a-InGaZnO4, Zn atom (bonded to 4 O; 3.88 Å from the defect) at an O vacancy (charge +2; the missing O was bonded to 1 In, 1 Ga and 1 Zn; nearest metals Zn at 2.3 Å, In at 2.6 Å, Ga at 2.7 Å, Zn at 3.2 Å and In at 3.4 Å); r²SCAN (remark: not checked against measurements; a learned potential made the glass; without the cell's charged background, about 0.2 eV higher per unit of positive charge; with the core hole its sign may differ); initial-state Zn 1s binding-energy shift (relative to its element's mean in the defect-free film) 0.39 eV; initial-state Zn 1s binding-energy shift (relative to the same atom without the defect) 0.12 eV
w-AlN:In with In at 8.33% of cation sites, filling adjacent (0001) cation layers successively, Al44In4N48 cell at its equilibrium lattice parameters; DFT-LDA; static permittivity perpendicular to c (at fixed strain) 8.40; static permittivity along c (at fixed strain) 9.77